Calculated properties

- rhombohedral AlGaIr$_{4}$Be$_{2}$ in #166, biaxially strained by +0.8% in the (0001) plane: r²SCAN lattice strain perpendicular to the (0001) planes -0.667 %
- MgAl2SnO6 in P-3m1, -1% biaxial strain in the (0001) plane: PBE+D3(BJ) lattice strain perpendicular to the (0001) planes 1.383 %
- TiO2 in P3221, +0.8% biaxial strain in the (0001) plane: PBE lattice strain perpendicular to the (0001) planes -1.053 %
- rhombohedral MgGeN$_{2}$ in #160, biaxially strained by -0.75% in the (0001) plane: PBEsol lattice strain perpendicular to the (0001) planes 0.297 %
- TaNb4C5 in R-3m, +1.5% biaxial strain in the (0001) plane: PBE lattice strain perpendicular to the (0001) planes -1.056 %
- trigonal Cd$_{8}$Se$_{5}$Te$_{3}$ in #156, biaxially strained by -3% in the (0001) plane: PBEsol lattice strain perpendicular to the (0001) planes 2.762 %
- hexagonal WNbS$_{4}$ in #187, biaxially strained by +3% in the (0001) plane: PBE+D3(BJ) lattice strain perpendicular to the (0001) planes -0.656 %
- rhombohedral SnCd$_{5}$ in #155, biaxially strained by +2% in the (0001) plane: PBEsol lattice strain perpendicular to the (0001) planes -2.122 %
- rhombohedral TiSnC$_{2}$ in #166, biaxially strained by -2.4% in the (0001) plane: PBEsol lattice strain perpendicular to the (0001) planes 1.465 %
- ferroelectric NbLiO$_{3}$, biaxially strained by +1.5% in the (0001) plane: PBE lattice strain perpendicular to the (0001) planes -0.784 %
- MoN in P63/mmc, +3% biaxial strain in the (0001) plane: PBE lattice strain perpendicular to the (0001) planes -1.601 %
- O3-type CrNaS$_{2}$ in #166, biaxially strained by -2% in the (0001) plane: PBEsol lattice strain perpendicular to the (0001) planes 1.584 %